Computed values

| Compound | Space group | System | Functional | Remark | Result |
|---|---|---|---|---|---|
| midway position of the rigid shift by 1/6[112̄] across (111) in a random face-centred cubic Ag₀.₈₃₃Mg₀.₁₆₇ alloy | - | segregation not included | r2SCAN | rough | expansion normal to the fault 0.07 Å |
| a-HfO₂ with a surface OH coverage of 6.7 per nm² | - | reaction [C5HF6O2]* + Hf(NMe2)4 → NMe2* + [C5HF6O2]Hf(NMe2)3* (Hf(NMe2)4 = tetrakis(dimethylamido)hafnium) at a full inhibitor layer of hexafluoroacetylacetone (enol) (bound by Hhfac + OH* → C5HO2F6* + H2O; 2.5 per nm²), surface cell area 1.19 nm², p = 10 Pa | transition-state theory on r2SCAN+rVV10 | not checked against measurements; from a constrained structure, not a true saddle; one patch of a glass that a learned potential made; with estimated vibrations | log10 of the prefactor of the reaction from the adsorbed state in s⁻¹ (250 °C) 8.7; log10 of the rate constant of the reaction from the adsorbed state in s⁻¹ (250 °C) -22.8 |
| two-atom system of uncharged Te and Re in free space | - | lowest electronic state found, unrestricted calculation | scalar-relativistic r2SCAN | - | net number of unpaired spins (1.8 Å apart) 1; net number of unpaired spins (2 Å apart) 5; net number of unpaired spins (2.2 Å apart) 5; net number of unpaired spins (2.4 Å apart) 5 |
| 4H-SiC | P63mc | Ni on C's site, 4H polytype, quasi-cubic (k) C site, neutral, averaged over directions | HSE06 (partly with r2SCAN force constants) + T-matrix and Boltzmann transport | the same calculation in r2SCAN missed its lab check; from a small supercell, whose images affect the defect strongly | threshold defect concentration (lowering the lattice thermal conductivity at 300 K by 10%) 7.7e+17 cm⁻³; threshold defect concentration (lowering the lattice thermal conductivity at 300 K by 50%) 1.9e+19 cm⁻³ |
| transition state of the gas-phase protolysis MoCp(CO)2(NO) + HCl → MoCl(CO)2(NO) + CpH | - | via the spin-singlet route | ωB97X-D3(BJ) | - | Mo-C distance (breaking bond) 2.42 Å; Mo-C Mayer bond order (breaking bond) 1.42; H-Cl distance (breaking bond) 1.63 Å; H-Cl Mayer bond order (breaking bond) 0.44; Mo-Cl distance (forming bond) 3.05 Å; Mo-Cl Mayer bond order (forming bond) 0.35 |
| TiN (100), bare | - | reaction C6H18NSi2* + H2 → SiMe3(NHSiMe3) + H* at a full inhibitor layer of hexamethyldisilazane (bound by SiMe3(NHSiMe3) → Si2C6H18N* + ½ H2; 1.7 per nm²), in-plane cell area 1.78 nm² | r2SCAN+rVV10 | - | H-N distance at the transition state (a bond that the reaction forms) 1.42 Å; H-H distance at the transition state (a bond that the reaction breaks) 0.97 Å; C-Ti distance at the transition state (a bond that the reaction breaks, shorter of two) 2.67 Å; C-Ti distance at the transition state (a bond that the reaction breaks, longer of two) 2.74 Å; N-Ti distance at the transition state (a bond that the reaction breaks) 2.33 Å; lower bound on the transition state's imaginary frequency 927 cm-1 |
| gas-phase reaction MoOCl4 + Si(NH2)(OSiH3)3 → MoO(NHSi(OSiH3)3)Cl3 + HCl | - | second reactant: a molecular model of an amino group on oxide; surface modeled: silicon oxynitride | ωB97X-D3(BJ) | - | Mo-Cl distance (reacting bond in the first reactant) 2.27 Å; Mo-Cl Mayer bond order (reacting bond in the first reactant) 1.09; Hirshfeld charge on the Mo in the first reactant 0.82 e; H-N distance (reacting bond in the second reactant) 1.01 Å; H-N Mayer bond order (reacting bond in the second reactant) 0.93 |
| Al | Fm3̄m | free-standing (111) nanofilm (thickness 0.69 nm), slab of 3 atomic layers, ordered N adlayer (7.3 atoms/nm²) on the top surface | PBEsol on rescaled r2SCAN geometries | not checked against measurements | adsorption energy per N atom (against ½ N2, negative if bound, without zero-point energy) -1.19 eV |
| decomposition step of surface-bound cyclic CCHCHCH(O)CHCH to cyclic CCCHCH(O)CHCH plus adsorbed H on Ru(101̄5) | - | - | rev-vdW-DF2 | not checked against measurements | reaction energy (each species adsorbed separately) -0.09 eV |
| a-Ga-Zn-O (cation ratio Ga:Zn = 2:1) | - | O atom (neighbours Ga at 1.81 Å (which has 4 O), Ga at 1.90 Å (4 O), Ga at 2.14 Å (5 O); 2.38 Å from the defect) at an O vacancy (charge +1; the missing O was bonded to 2 Ga and 1 Zn; nearest metals Zn at 1.6 Å, Ga at 1.7 Å, Ga at 3.1 Å, Ga at 3.3 Å and Ga at 3.3 Å) | r2SCAN | a learned potential made the glass; this form is never the stable one in HSE06 | net s spin on the atom (in its PAW sphere) 0.006 electrons; net p spin on the atom (in its PAW sphere) 0.066 electrons |
| the reaction CH3C* + O* → CH2C* + OH* on Ni(111) | - | - | harmonic transition-state theory on RPBE//rev-vdW-DF2 | - | log10 of the forward rate constant in s⁻¹ (200 °C, per site at unit coverages) -1.3; log10 of the forward rate constant in s⁻¹ (300 °C, per site at unit coverages) 1.2; log10 of the forward rate constant in s⁻¹ (400 °C, per site at unit coverages) 2.9; log10 of the backward rate constant in s⁻¹ (300 °C, per site at unit coverages) 6.6 |
| Al₂Cu | I4/mcm | In_{Al}, chemical-potential range limited by precipitation of the pure elements or by vacancies forming spontaneously, without other compounds as competing phases | optB86b-vdW on r2SCAN geometries | not checked against measurements | solution energy (Cu-rich, In from bulk In) 0.40 eV; solution energy (Al-rich, In from bulk In) 0.64 eV |